r2SCAN predicts that La3Rh2Ga3 (P-62m) has a worst-axis ρ0λ of 26.2 ×10⁻¹⁶ Ω m².